Relaxed structures from a DFT study of interstitial Ru in MgZn3Se4 (P-43m)

They can include metastable forms and reference structures, such as a clean host or a free molecule. Learned potentials proposed many of the starting structures, and made any amorphous part.

A periodic cell (Mg6RuSe24Zn18, charge +2), relaxed in r2SCAN:
49
Lattice="-5.7376 -5.7376 5.7376 -5.7376 5.7376 5.7376 -5.7376 0 -11.4751" pbc="T T T"
Se -7.19 1.482 -7.19
Zn -8.767 -2.734 -5.882
Zn -8.631 2.912 -5.776
Mg -5.749 0.005 -5.717
Mg -11.462 5.692 -5.741
Se -9.908 -4.296 -4.276
Se -7.199 -1.58 -4.275
Se -12.92 -1.453 -4.251
Se -9.988 1.484 -4.271
Se -12.92 4.248 -4.223
Zn -11.48 -2.874 -2.879
Zn -8.604 0.002 -2.889
Zn -2.821 0.038 -2.871
Zn -11.486 2.831 -2.846
Zn -5.567 -2.731 -2.734
Se -9.915 -1.556 -1.561
Se -7.218 1.485 -1.507
Se -4.19 -1.383 -1.39
Se -10.075 4.205 -1.401
Se -12.975 1.443 -1.33
Mg -11.339 -0.143 -0.155
Zn -8.592 -2.894 -0.014
Mg -5.757 0.047 0.017
Zn -8.617 2.846 0.003
Se -7.234 -1.469 1.432
Se -7.242 4.261 1.446
Se -10.004 -4.266 1.461
Se -12.929 -1.341 1.458
Ru -12.925 1.443 1.45
Se -10.147 1.44 1.464
Se -4.261 1.484 1.469
Zn -5.768 -2.878 2.835
Zn -2.846 0.035 2.844
Zn -5.768 2.85 2.835
Zn -11.43 -2.838 2.888
Zn -8.642 -0.058 2.887
Zn -14.457 -0.153 3.004
Se -4.345 -1.382 4.193
Se -12.897 1.447 4.169
Se -7.26 1.476 4.223
Se -4.308 4.239 4.247
Se -7.167 -4.259 4.295
Se -9.986 -1.497 4.297
Mg -11.44 -0.039 5.745
Mg -5.78 0.058 5.73
Zn -8.577 -2.881 5.763
Zn -8.574 2.852 5.769
Se -9.996 1.466 7.22
Zn -8.654 -0.056 8.62

A periodic cell (Mg6RuSe24Zn18, charge +4), relaxed in r2SCAN with forces of up to 0.22 eV/Å left:
49
Lattice="-5.7376 -5.7376 5.7376 -5.7376 5.7376 5.7376 -5.7376 0 -11.4751" pbc="T T T"
Se -7.206 1.406 -7.239
Zn -8.637 -2.592 -5.716
Mg -5.752 0.012 -5.698
Zn -8.598 2.622 -5.714
Se -10.088 -4.263 -4.271
Se -7.189 -1.452 -4.224
Se -10.038 1.395 -4.239
Zn -11.198 3.157 -3.144
Zn -2.898 0.001 -2.864
Zn -5.689 -2.832 -2.842
Zn -8.567 0.008 -2.843
Zn -11.753 -2.564 -2.578
Zn -5.431 2.64 -2.594
Se -9.958 -1.477 -1.46
Se -4.279 -1.415 -1.465
Se -7.216 1.51 -1.475
Se -7.167 -4.198 -1.447
Se -13.038 1.417 -1.45
Se -10.009 4.273 -1.419
Se -15.441 -1.194 -1.169
Mg -11.235 0.046 0.047
Mg -5.745 0.012 0.009
Mg -0.243 0.003 -0.006
Zn -8.573 2.876 0.03
Zn -8.558 -2.848 0.058
Ru -14.176 0.265 0.277
Se -9.993 -4.257 1.437
Se -13.022 -1.461 1.428
Se -1.547 -1.526 1.502
Se -7.206 -1.431 1.483
Se -9.951 1.533 1.528
Se -4.261 1.504 1.486
Se -7.223 4.319 1.468
Zn -6.072 2.584 2.581
Zn -5.79 -2.869 2.851
Zn -8.586 -0.006 2.876
Zn -2.927 -0.013 2.854
Zn -14.335 0.06 3.14
Se -7.262 -4.237 4.23
Se -4.315 -1.459 4.233
Se -9.983 -1.415 4.3
Se -7.24 1.484 4.314
Zn -8.632 -2.877 5.711
Mg -11.492 0.004 5.731
Mg -5.759 -0.003 5.7
Zn -8.688 2.883 5.69
Se -7.222 -1.476 7.163
Se -10.071 1.513 7.169
Zn -8.647 0.041 8.362

A periodic cell (Mg6RuSe24Zn18, charge +4, net moment 2 μB), relaxed in r2SCAN with forces of up to 0.13 eV/Å left:
49
Lattice="-5.7376 -5.7376 5.7376 -5.7376 5.7376 5.7376 -5.7376 0 -11.4751" pbc="T T T"
Se -7.192 1.386 -7.211
Zn -8.566 -2.584 -5.773
Mg -5.716 -0.004 -5.693
Zn -8.582 2.623 -5.722
Se -10.109 -4.26 -4.162
Se -7.157 -1.47 -4.227
Se -9.998 1.389 -4.24
Zn -11.201 3.114 -3.132
Zn -8.543 -0.025 -2.845
Zn -2.879 -0.019 -2.85
Zn -11.671 -2.679 -2.628
Zn -5.387 2.576 -2.568
Se -9.936 -1.505 -1.473
Se -4.273 -1.44 -1.468
Se -12.921 1.427 -1.488
Se -7.207 1.5 -1.477
Se -7.16 -4.228 -1.441
Se -9.992 4.258 -1.433
Se -15.507 -1.282 -1.26
Mg -11.218 0.017 0.025
Mg -5.725 0.006 0.005
Mg -0.23 -0.016 -0.013
Zn -8.567 2.874 0.027
Zn -8.536 -2.847 0.051
Ru -14.353 0.358 0.1
Se -13.088 -1.321 1.308
Se -9.954 -4.272 1.437
Se -7.179 -1.439 1.48
Se -9.937 1.514 1.516
Se -4.246 1.499 1.488
Se -7.209 4.316 1.463
Zn -6.07 2.573 2.574
Zn -5.769 -2.867 2.858
Zn -8.574 -0.023 2.865
Zn -2.905 -0.013 2.863
Zn -11.424 2.867 2.898
Zn -14.272 -0.003 3.099
Se -7.238 -4.237 4.24
Se -4.303 -1.456 4.237
Se -9.972 -1.431 4.293
Se -7.228 1.466 4.312
Zn -8.612 -2.875 5.723
Mg -11.462 0.002 5.74
Mg -5.74 -0.002 5.716
Zn -8.66 2.878 5.689
Se -7.188 -1.493 7.185
Se -10.034 1.511 7.191
Se -7.264 4.209 7.24
Zn -8.625 0.008 8.358

A periodic cell (Mg6RuSe24Zn18, charge +4, net moment 4 μB), relaxed in r2SCAN with forces of up to 0.15 eV/Å left:
49
Lattice="-5.7376 -5.7376 5.7376 -5.7376 5.7376 5.7376 -5.7376 0 -11.4751" pbc="T T T"
Se -7.162 1.416 -7.239
Zn -8.605 -2.614 -5.733
Mg -5.707 0.008 -5.697
Zn -8.581 2.575 -5.725
Se -10.002 -4.216 -4.27
Se -7.157 -1.451 -4.236
Se -10.016 1.42 -4.218
Zn -11.313 3.063 -3.028
Zn -8.529 -0.001 -2.85
Zn -2.872 -0.013 -2.842
Zn -11.617 -2.675 -2.702
Zn -5.392 2.591 -2.593
Se -7.159 -4.233 -1.459
Se -9.92 -1.5 -1.49
Se -4.273 -1.437 -1.465
Se -7.196 1.508 -1.47
Se -15.619 -1.424 -1.361
Se -12.922 1.529 -1.442
Se -9.994 4.272 -1.439
Zn -8.523 -2.844 0.043
Mg -11.224 0.011 -0.003
Mg -5.723 0.011 0.01
Mg -0.22 0.011 0.015
Ru -14.322 0.077 0.019
Zn -8.571 2.882 0.023
Se -9.94 -4.27 1.436
Se -13.018 -1.432 1.396
Se -1.529 -1.5 1.498
Se -7.181 -1.431 1.484
Se -9.953 1.512 1.502
Se -4.245 1.509 1.486
Se -7.209 4.313 1.472
Zn -6.065 2.571 2.595
Zn -5.773 -2.852 2.868
Zn -8.583 -0.008 2.864
Zn -2.909 -0.001 2.864
Zn -11.428 2.884 2.887
Zn -14.33 0.038 3.07
Se -4.299 -1.443 4.244
Se -7.236 -4.229 4.254
Se -9.98 -1.422 4.289
Se -7.245 1.469 4.324
Zn -8.61 -2.85 5.729
Mg -11.464 0.009 5.75
Mg -5.737 0.011 5.72
Zn -8.67 2.888 5.714
Se -7.2 -1.456 7.194
Se -10.034 1.507 7.22
Zn -8.588 0.056 8.429

A periodic cell (Mg6RuSe24Zn18, net moment 2 μB), relaxed in r2SCAN:
49
Lattice="-5.7376 -5.7376 5.7376 -5.7376 5.7376 5.7376 -5.7376 0 -11.4751" pbc="T T T"
Se -7.228 1.482 -7.211
Zn -8.675 -2.769 -5.778
Mg -5.735 0.055 -5.739
Zn -8.621 2.868 -5.736
Se -10.075 -4.265 -4.265
Se -7.21 -1.359 -4.257
Se -10.035 1.491 -4.266
Zn -11.503 -2.862 -2.87
Zn -14.357 -0.007 -2.853
Zn -2.854 0.012 -2.865
Zn -8.624 0.054 -2.858
Zn -11.499 2.861 -2.853
Zn -5.741 2.864 -2.852
Zn -5.694 -2.79 -2.805
Se -9.974 -1.497 -1.505
Se -12.949 1.456 -1.453
Se -7.208 -4.268 -1.398
Se -4.256 -1.434 -1.435
Se -7.217 1.49 -1.446
Se -10.039 4.256 -1.436
Mg -11.426 -0.071 -0.059
Zn -8.612 -2.865 0.025
Mg -5.761 0.018 0.019
Mg -0.019 -0.011 0.002
Zn -8.614 2.871 0.023
Se -10.001 -4.258 1.495
Se -12.933 -1.489 1.46
Se -7.22 -1.454 1.485
Se -1.484 -1.473 1.484
Ru -12.98 1.514 1.494
Se -10.023 1.456 1.458
Se -4.282 1.48 1.477
Se -7.214 4.267 1.489
Zn -5.759 -2.866 2.869
Zn -14.401 -0.068 2.928
Zn -8.63 0.005 2.881
Zn -2.866 0.014 2.856
Zn -5.748 2.868 2.882
Se -7.212 -4.257 4.281
Se -10.014 -1.466 4.282
Se -4.305 -1.426 4.251
Se -7.231 1.483 4.274
Se -4.285 4.268 4.276
Zn -8.619 -2.868 5.746
Mg -11.471 -0.008 5.764
Mg -5.769 0.023 5.752
Zn -8.613 2.865 5.76
Se -7.227 -1.459 7.208
Se -10.013 1.479 7.23

A periodic cell (Mg6RuSe24Zn18, charge -2), relaxed in r2SCAN:
49
Lattice="-5.7376 -5.7376 5.7376 -5.7376 5.7376 5.7376 -5.7376 0 -11.4751" pbc="T T T"
Se -9.908 -1.46 -7.253
Se -7.154 1.457 -7.329
Se -9.976 4.208 -7.225
Zn -8.411 -2.862 -5.76
Mg -11.443 -0.08 -5.766
Mg -5.661 0.063 -5.825
Zn -8.561 2.731 -5.801
Se -10.277 -4.016 -4.526
Se -7.198 -1.179 -4.291
Se -10.018 1.419 -4.318
Ru -8.153 -3.682 -3.322
Zn -2.8 -0.016 -2.923
Zn -5.677 2.726 -2.922
Zn -11.482 2.779 -2.928
Zn -11.401 -2.732 -2.838
Zn -8.706 -0.035 -2.774
Se -4.222 -1.467 -1.565
Se -12.903 1.389 -1.562
Se -7.15 1.408 -1.463
Se -10.049 4.113 -1.432
Se -10.141 -1.322 -1.324
Se -6.951 -4.027 -1.203
Zn -8.623 -2.728 -0.062
Mg -5.703 -0.083 -0.028
Zn -8.544 2.779 -0.015
Mg -12.357 0.669 0.891
Se -9.891 -4.287 1.406
Se -9.904 1.402 1.432
Se -4.249 1.436 1.417
Se -7.151 4.213 1.443
Se -12.933 -1.745 1.455
Se -7.164 -1.434 1.533
Zn -11.46 2.874 2.67
Zn -2.82 -0.018 2.797
Zn -5.682 -2.851 2.875
Zn -14.396 -0.197 2.917
Zn -8.583 -0.003 2.89
Zn -5.706 2.816 2.851
Se -7.168 -4.292 4.224
Se -9.992 -1.53 4.231
Se -7.173 1.449 4.286
Zn -8.571 -2.905 5.701
Mg -11.433 -0.061 5.714
Zn -8.635 2.858 5.684
Mg -5.717 5.68 5.695
Se -7.192 4.219 7.148
Se -7.26 -1.448 7.165
Se -10.004 1.456 7.189
Zn -8.624 -0.006 8.579

A periodic cell (Mg6RuSe24Zn18, charge -1, net moment 1 μB), relaxed in r2SCAN with forces of up to 0.15 eV/Å left:
49
Lattice="-5.7376 -5.7376 5.7376 -5.7376 5.7376 5.7376 -5.7376 0 -11.4751" pbc="T T T"
Se -9.933 -1.445 -7.266
Se -7.16 1.438 -7.287
Se -9.96 4.209 -7.239
Zn -8.478 -2.882 -5.862
Mg -5.699 0.026 -5.777
Zn -8.573 2.745 -5.792
Se -10.267 -4.084 -4.508
Se -10.004 1.416 -4.308
Se -7.214 -1.295 -4.234
Ru -8.188 -3.65 -3.341
Zn -2.797 -0.002 -2.93
Zn -5.69 2.748 -2.906
Zn -11.447 2.813 -2.934
Zn -11.428 -2.754 -2.818
Zn -8.711 -0.03 -2.755
Se -12.886 1.408 -1.578
Se -4.189 -1.442 -1.527
Se -7.168 1.423 -1.462
Se -10.042 4.154 -1.425
Se -10.151 -1.34 -1.325
Se -6.974 -4.07 -1.236
Zn -8.654 -2.75 -0.047
Mg -5.705 -0.056 -0.025
Zn -8.55 2.807 -0.011
Mg -12.33 0.692 0.843
Se -9.929 -4.297 1.418
Se -9.916 1.416 1.438
Se -4.242 1.443 1.418
Se -7.151 4.229 1.44
Se -12.942 -1.696 1.461
Se -7.174 -1.447 1.494
Zn -5.693 -2.847 2.85
Zn -2.815 -0.006 2.794
Zn -5.702 2.821 2.841
Zn -11.36 2.868 2.767
Zn -14.378 -0.218 2.901
Zn -8.577 -0.018 2.877
Se -7.17 -4.272 4.212
Se -9.984 -1.527 4.225
Se -7.173 1.45 4.264
Mg -5.748 5.657 5.633
Zn -8.571 -2.901 5.702
Mg -11.39 -0.068 5.734
Mg -5.715 -0.057 5.711
Zn -8.601 2.849 5.696
Se -7.237 -1.462 7.167
Se -9.987 1.466 7.193
Se -7.177 4.232 7.155
Zn -8.607 -0.013 8.572

A periodic cell (Mg6RuSe24Zn18, charge +1, net moment 1 μB), relaxed in r2SCAN:
49
Lattice="-5.7376 -5.7376 5.7376 -5.7376 5.7376 5.7376 -5.7376 0 -11.4751" pbc="T T T"
Se -7.257 1.471 -7.142
Zn -8.832 -2.83 -5.777
Mg -11.5 0.041 -5.692
Mg -5.756 -0.017 -5.728
Zn -8.643 2.927 -5.715
Se -10.169 -4.285 -4.257
Se -7.197 -1.571 -4.28
Se -9.996 1.485 -4.225
Se -12.962 4.225 -4.184
Zn -8.58 -0.032 -2.887
Zn -2.839 0.035 -2.905
Zn -11.591 -2.87 -2.843
Zn -14.403 -0.02 -2.804
Zn -11.485 2.836 -2.791
Se -9.96 -1.544 -1.556
Se -7.152 1.479 -1.551
Se -4.191 -1.436 -1.453
Se -10.019 4.227 -1.409
Se -12.97 1.442 -1.322
Zn -8.581 -2.9 -0.061
Mg -11.29 -0.067 -0.083
Mg -0.102 -0.055 0
Mg -5.723 0.018 -0.028
Zn -8.493 2.867 -0.03
Se -10 -4.262 1.423
Se -7.187 -1.494 1.4
Se -12.923 -1.332 1.449
Se -9.886 1.442 1.424
Se -7.171 4.296 1.448
Ru -12.952 1.452 1.452
Se -4.265 1.467 1.469
Zn -5.763 -2.882 2.838
Zn -11.413 -2.809 2.836
Zn -14.53 -0.054 2.907
Zn -8.532 -0.046 2.862
Zn -2.887 0.007 2.888
Zn -11.253 2.894 2.888
Zn -5.741 2.858 2.853
Se -12.902 1.449 4.164
Se -7.214 -4.252 4.265
Se -9.956 -1.466 4.256
Se -4.355 -1.428 4.251
Se -7.203 1.476 4.265
Se -4.324 4.261 4.294
Mg -11.427 -0.005 5.7
Zn -8.603 -2.872 5.754
Zn -8.581 2.851 5.766
Se -7.248 -1.43 7.24
Se -10 1.467 7.222

A periodic cell (Mg6RuSe24Zn18, charge +1, net moment 3 μB), relaxed in r2SCAN:
49
Lattice="-5.7376 -5.7376 5.7376 -5.7376 5.7376 5.7376 -5.7376 0 -11.4751" pbc="T T T"
Se -7.214 1.468 -7.21
Zn -8.706 -2.819 -5.83
Zn -8.63 2.854 -5.759
Mg -5.731 0.037 -5.741
Se -10.065 -4.289 -4.252
Se -7.177 -1.439 -4.253
Se -10.018 1.47 -4.274
Se -12.941 4.254 -4.247
Zn -11.522 -2.848 -2.865
Zn -8.603 0.031 -2.883
Zn -2.818 0.036 -2.881
Zn -5.712 2.85 -2.859
Zn -11.486 2.851 -2.875
Zn -5.564 -2.715 -2.771
Se -7.174 -4.269 -1.496
Se -9.945 -1.52 -1.535
Se -12.947 1.43 -1.469
Se -7.21 1.474 -1.471
Se -4.181 -1.391 -1.396
Se -10.05 4.217 -1.417
Mg -11.397 -0.113 -0.099
Zn -8.595 -2.877 -0.003
Mg -5.749 0.029 0.022
Zn -8.587 2.861 0.015
Se -9.986 -4.27 1.464
Se -12.926 -1.495 1.451
Se -7.211 -1.47 1.452
Ru -12.957 1.5 1.52
Se -10.036 1.456 1.465
Se -4.26 1.476 1.472
Se -7.207 4.269 1.468
Zn -5.749 -2.877 2.848
Zn -14.457 -0.161 2.904
Zn -8.615 -0.033 2.872
Zn -2.862 0.005 2.851
Zn -5.739 2.858 2.86
Se -4.304 -1.436 4.237
Se -7.224 1.468 4.243
Se -7.186 -4.251 4.279
Se -10 -1.487 4.264
Se -4.287 4.251 4.269
Zn -8.605 -2.874 5.738
Mg -11.45 -0.028 5.735
Mg -5.769 0.017 5.735
Mg -5.76 5.703 5.723
Zn -8.568 2.839 5.763
Se -7.219 -1.46 7.201
Se -10.007 1.47 7.203
Zn -8.649 -0.038 8.596

A periodic cell (Mg6RuSe24Zn18, charge +3, net moment 1 μB), relaxed in r2SCAN:
49
Lattice="-5.7376 -5.7376 5.7376 -5.7376 5.7376 5.7376 -5.7376 0 -11.4751" pbc="T T T"
Se -7.192 1.475 -7.189
Zn -8.8 -2.717 -5.933
Zn -8.657 2.888 -5.792
Mg -5.747 0.008 -5.718
Se -9.868 -4.282 -4.288
Se -7.202 -1.63 -4.279
Se -9.986 1.476 -4.265
Se -12.913 -1.458 -4.249
Se -12.912 4.252 -4.22
Zn -11.489 -2.871 -2.864
Zn -8.607 0.002 -2.883
Zn -2.812 0.044 -2.865
Zn -11.484 2.831 -2.857
Zn -5.532 -2.726 -2.679
Se -9.9 -1.569 -1.572
Se -7.217 1.482 -1.518
Se -4.176 -1.357 -1.369
Se -10.091 4.198 -1.399
Se -12.992 1.449 -1.313
Mg -11.323 -0.157 -0.182
Zn -8.605 -2.881 0.008
Mg -5.758 0.061 0.024
Zn -8.601 2.859 -0.02
Se -7.235 -1.462 1.431
Se -12.93 -1.326 1.45
Ru -12.923 1.446 1.443
Se -10.005 -4.271 1.465
Se -10.178 1.452 1.47
Se -4.259 1.492 1.473
Se -7.253 4.256 1.451
Zn -5.77 -2.88 2.831
Zn -2.842 0.038 2.833
Zn -5.772 2.848 2.833
Zn -11.41 -2.85 2.903
Zn -8.629 -0.072 2.904
Zn -14.451 -0.181 3.027
Se -4.367 -1.354 4.175
Se -12.895 1.452 4.162
Se -7.27 1.483 4.216
Se -4.31 4.234 4.245
Se -7.162 -4.25 4.296
Se -9.986 -1.497 4.301
Mg -5.795 0.071 5.734
Mg -5.726 5.687 5.719
Zn -8.571 -2.887 5.766
Mg -11.431 -0.05 5.763
Zn -8.571 2.856 5.771
Se -9.992 1.475 7.221
Zn -8.674 -0.074 8.601

A periodic cell (Mg6RuSe24Zn18, charge -1, net moment 1 μB), relaxed in r2SCAN with forces of up to 0.13 eV/Å left:
49
Lattice="-5.7376 -5.7376 5.7376 -5.7376 5.7376 5.7376 -5.7376 0 -11.4751" pbc="T T T"
Se -7.213 1.465 -7.264
Mg -5.655 0.004 -5.884
Zn -8.618 -2.881 -5.752
Zn -8.638 2.842 -5.778
Se -7.204 -1.371 -4.42
Se -10.047 1.426 -4.336
Se -12.931 4.26 -4.274
Se -9.878 -4.283 -4.159
Zn -5.622 -2.535 -2.978
Zn -5.698 2.652 -3.028
Zn -11.487 -2.878 -2.915
Zn -8.669 -0.063 -2.939
Zn -2.677 0.018 -2.923
Zn -11.466 2.822 -2.887
Ru -7.297 3.974 -1.637
Se -10.151 -1.382 -1.492
Se -4.098 -1.35 -1.494
Se -7.228 1.218 -1.486
Se -13.019 1.454 -1.526
Se -9.995 4.157 -1.504
Se -7.098 -3.567 -1.378
Mg -5.746 -0.128 0.013
Mg -11.611 0.022 0.026
Zn -8.686 2.665 0.036
Zn -8.708 -2.547 0.091
Mg -17.121 0.007 0.076
Se -7.169 4.246 1.347
Se -9.888 -4.308 1.369
Se -12.98 -1.554 1.413
Se -4.298 1.417 1.454
Se -10.114 1.455 1.542
Se -7.25 -1.371 1.646
Zn -2.865 -0.019 2.846
Zn -5.759 2.863 2.807
Zn -5.725 -2.885 2.858
Zn -8.72 0.025 3.011
Zn -13.954 0.313 3.19
Se -4.304 4.263 4.227
Se -7.135 -4.258 4.317
Se -10.14 -1.508 4.285
Se -4.272 -1.476 4.252
Se -7.227 1.502 4.275
Mg -11.737 0.162 5.457
Zn -8.687 -2.89 5.709
Mg -5.789 -0.032 5.69
Zn -8.614 2.869 5.754
Se -10.096 1.441 7.111
Se -7.253 -1.495 7.161
Zn -8.676 -0.009 8.53

A periodic cell (Mg6RuSe24Zn18, charge -1, net moment 1 μB), relaxed in r2SCAN:
49
Lattice="-5.7376 -5.7376 5.7376 -5.7376 5.7376 5.7376 -5.7376 0 -11.4751" pbc="T T T"
Zn -8.542 -0.025 -8.661
Se -9.946 -1.474 -7.262
Se -7.198 1.414 -7.224
Se -9.955 4.218 -7.239
Zn -8.554 -2.989 -5.932
Mg -5.703 -0.026 -5.771
Zn -8.585 2.76 -5.762
Mg -11.432 -0.058 -5.748
Se -10.432 -4.284 -4.327
Se -9.952 1.388 -4.289
Se -12.898 4.208 -4.287
Se -7.066 -1.344 -4.097
Ru -8.319 -3.574 -3.555
Zn -2.8 0.007 -2.938
Zn -5.673 2.748 -2.886
Zn -11.367 2.829 -2.93
Zn -11.486 -2.759 -2.764
Zn -8.649 -0.072 -2.735
Se -12.863 1.398 -1.67
Se -9.958 4.214 -1.464
Se -4.101 -1.398 -1.417
Se -7.168 1.449 -1.438
Se -7.054 -4.052 -1.346
Se -10.156 -1.33 -1.323
Zn -8.66 -2.738 -0.045
Mg -5.704 -0.028 -0.006
Zn -8.568 2.823 0.009
Mg -12.356 0.733 0.754
Se -9.936 -4.303 1.408
Se -12.869 -1.685 1.422
Se -4.224 1.444 1.441
Se -7.148 4.241 1.445
Se -7.188 -1.433 1.485
Se -9.968 1.466 1.483
Zn -5.699 -2.842 2.822
Zn -14.309 -0.199 2.759
Zn -5.692 2.825 2.844
Zn -8.591 -0.001 2.872
Zn -11.266 2.944 2.918
Se -7.184 -4.244 4.192
Se -9.991 -1.504 4.234
Se -7.154 1.439 4.265
Mg -5.818 5.621 5.583
Zn -8.583 -2.891 5.707
Mg -11.466 -0.024 5.673
Zn -8.549 2.821 5.742
Se -7.231 -1.471 7.162
Se -10.019 1.456 7.158
Zn -8.623 -0.018 8.525

A periodic cell (Mg12RuSe48Zn36, charge +2), relaxed in r2SCAN:
97
Lattice="5.7376 11.4751 5.7376 5.7376 5.7376 -11.4751 -5.7376 11.4751 -5.7376" pbc="T T T"
Zn 2.726 17.053 -14.191
Se 1.383 15.646 -12.864
Mg 5.708 11.518 -11.491
Zn 2.845 20.107 -11.489
Zn 2.872 14.301 -11.422
Mg -0.027 17.195 -11.42
Mg 5.739 22.989 -11.438
Se 4.311 9.975 -10.043
Se 1.453 12.911 -9.977
Se -1.482 15.698 -9.971
Se 4.274 15.747 -10.017
Se 1.488 18.678 -10.028
Se 7.196 18.666 -10.013
Se 4.28 21.459 -10.03
Zn 5.754 8.631 -8.58
Zn 2.922 11.453 -8.65
Zn 8.575 11.458 -8.585
Zn 0.027 14.35 -8.571
Zn 5.737 14.335 -8.609
Zn 2.903 17.238 -8.612
Zn 0.009 20.073 -8.611
Zn 5.738 20.069 -8.604
Zn 2.865 22.922 -8.619
Zn 8.605 22.936 -8.605
Zn 5.687 25.773 -8.639
Se 1.57 9.891 -7.318
Se 4.315 7.161 -7.233
Se 7.191 10.016 -7.196
Se 4.251 12.937 -7.208
Se 7.208 15.723 -7.223
Se 1.485 15.756 -7.223
Se 4.279 18.683 -7.195
Se 1.465 21.469 -7.214
Se 7.212 21.475 -7.211
Se 4.262 24.385 -7.216
Se -1.456 12.924 -7.047
Mg 0.162 11.312 -5.896
Zn -3.012 14.485 -5.888
Zn 2.926 8.558 -5.757
Zn 8.61 14.331 -5.761
Zn 2.85 14.355 -5.768
Mg 0.012 17.183 -5.752
Mg 5.725 17.168 -5.751
Zn 2.872 25.799 -5.752
Mg 5.721 11.492 -5.716
Zn 2.854 20.074 -5.742
Zn 8.6 20.06 -5.749
Mg 5.733 22.931 -5.742
Se 1.458 7.234 -4.291
Se 4.255 9.998 -4.27
Se -1.459 10.161 -4.281
Se -4.152 12.939 -4.261
Ru -1.453 12.922 -4.284
Se 1.319 12.924 -4.283
Se 7.224 12.939 -4.277
Se -1.472 15.627 -4.267
Se 4.242 15.711 -4.266
Se 10.016 15.742 -4.291
Se 7.21 18.635 -4.303
Se 1.456 18.661 -4.277
Se 4.26 21.48 -4.26
Zn 2.877 5.771 -2.91
Zn 0.032 8.64 -2.854
Zn 2.852 11.436 -2.85
Zn 5.75 14.327 -2.881
Zn 8.605 17.19 -2.881
Zn 2.911 17.256 -2.885
Zn 5.734 20.031 -2.936
Zn -0.018 20.062 -2.895
Zn 2.853 22.91 -2.848
Zn 0.158 14.483 -2.732
Se 1.384 4.335 -1.562
Se -1.471 12.941 -1.581
Se -1.48 7.246 -1.502
Se 4.278 7.183 -1.47
Se 4.253 12.93 -1.496
Se 7.21 15.73 -1.472
Se -1.466 18.651 -1.492
Se 4.29 18.708 -1.454
Se 1.446 21.467 -1.484
Se 1.487 9.986 -1.447
Se 1.557 15.818 -1.388
Zn 2.898 8.579 0.016
Mg 0.014 11.456 -0.017
Mg 5.744 11.472 -0.013
Zn 2.905 14.304 0.037
Mg 5.746 17.201 -0.009
Zn 2.851 20.108 -0.038
Mg 0.017 22.938 -0.012
Se 1.478 7.18 1.465
Se 4.275 10.003 1.457
Se 7.232 12.924 1.481
Se 4.274 15.743 1.464
Se 1.508 18.715 1.473
Zn 5.698 14.293 2.824
Zn 2.867 11.456 2.863
Se 4.273 12.923 4.271

A periodic cell (Mg12RuSe48Zn36, net moment 2 μB), relaxed in r2SCAN:
97
Lattice="5.7376 11.4751 5.7376 5.7376 5.7376 -11.4751 -5.7376 11.4751 -5.7376" pbc="T T T"
Se 1.413 18.692 -15.729
Zn 2.82 17.165 -14.267
Se 1.45 15.718 -12.922
Se 4.267 18.707 -12.873
Se 4.27 24.437 -12.932
Mg 0 11.479 -11.475
Mg 5.736 11.491 -11.467
Zn 2.876 14.333 -11.465
Mg -0.004 17.218 -11.463
Zn 2.849 20.107 -11.464
Mg 5.728 22.966 -11.463
Se 4.273 10.008 -10.017
Se 1.468 12.949 -10.005
Se 7.2 12.96 -10.004
Se -1.465 15.735 -10.001
Se 4.261 15.753 -10.006
Se 1.458 18.692 -10.003
Se 4.261 21.497 -10
Zn 5.731 8.624 -8.593
Zn -2.867 11.466 -8.595
Zn 2.886 11.48 -8.629
Zn 8.589 11.506 -8.577
Zn -0.002 14.333 -8.589
Zn 5.726 14.352 -8.612
Zn 2.857 17.217 -8.613
Zn 8.603 17.21 -8.606
Zn 5.727 20.086 -8.614
Zn 8.601 22.946 -8.603
Zn 2.86 22.959 -8.606
Zn 5.725 25.812 -8.616
Se 1.525 9.956 -7.262
Se 4.275 7.199 -7.206
Se 7.194 10.026 -7.197
Se -1.447 12.919 -7.192
Se 4.27 12.947 -7.213
Se 1.467 15.746 -7.208
Se 7.2 15.744 -7.21
Se 4.268 18.679 -7.214
Se 1.466 21.484 -7.209
Se 7.2 21.481 -7.209
Se 4.265 24.423 -7.202
Mg 0.083 11.398 -5.817
Zn -2.928 14.418 -5.786
Mg 0.005 5.741 -5.742
Zn -2.863 8.619 -5.747
Zn 2.889 8.589 -5.737
Mg 5.729 11.485 -5.732
Zn 2.858 14.337 -5.747
Zn 8.6 14.352 -5.735
Mg 0.009 17.224 -5.744
Mg 5.733 17.208 -5.742
Zn 2.872 20.082 -5.748
Zn 8.605 20.083 -5.745
Se 1.472 7.21 -4.27
Se -1.448 10.023 -4.294
Se 4.267 10.007 -4.27
Se 1.457 12.928 -4.295
Se 7.201 12.951 -4.271
Se 4.262 15.737 -4.276
Se 10.002 15.746 -4.269
Se -1.481 15.826 -4.253
Se 1.47 18.693 -4.274
Se 7.213 18.673 -4.283
Se 4.268 21.482 -4.275
Ru -1.484 12.978 -4.25
Zn 2.884 5.75 -2.882
Zn -0.001 8.618 -2.881
Zn 5.729 8.608 -2.868
Zn 2.854 11.474 -2.881
Zn 5.728 14.339 -2.87
Zn 2.883 17.231 -2.888
Zn 8.607 17.21 -2.871
Zn -0.005 20.086 -2.875
Zn 5.74 20.069 -2.896
Zn 0.057 14.424 -2.809
Se 1.452 4.295 -1.497
Se -1.465 7.212 -1.476
Se 4.266 7.213 -1.466
Se 1.462 10.012 -1.476
Se 4.261 12.938 -1.473
Se 7.204 15.741 -1.473
Se 4.276 18.687 -1.475
Se 1.464 21.482 -1.47
Se 1.499 15.779 -1.448
Zn 2.86 8.612 -0.007
Mg 0.008 11.474 0.008
Mg 5.737 11.477 0
Zn 2.881 14.338 0.006
Zn 8.599 14.343 0.003
Se 4.263 10.008 1.463
Se 1.471 12.95 1.471
Se 7.21 12.94 1.475
Se 4.271 15.75 1.468
Se 1.479 18.691 1.468
Zn 5.729 14.335 2.859
Se 4.269 12.942 4.267
Mg 5.736 11.472 5.736
